At the r²SCAN on HSE06 geometries level, Cu_Zn–H_i in wurtzite ZnO (charge +1, spin 1/2, about Cs symmetry, nucleus: Zn with 4 O at 1.96 to 2.02 Å, 3.04 Å from the atom with the most spin, mean of 2 alike) shows a quadrupole coupling constant of ⁶⁷Zn of 7.42 MHz and a net unpaired spin inside the atomic Voronoi polyhedron of 0.002 electrons.
At the DD-PBE0 on HSE06 geometries level, the Zn_Ga defect in monoclinic ZnGaInO4 [P2/m] (Ga and Zn ordered in rows, charge 0, spin 1/2, about Cs symmetry, nucleus: Zn with 5 O at 1.96 to 2.17 Å, 2.07 Å from the atom with the most spin, mean of 2 alike) shows a quadrupole coupling constant of ⁶⁷Zn of 19.4 MHz and a net unpaired spin inside the atomic Voronoi polyhedron of -0.002 electrons.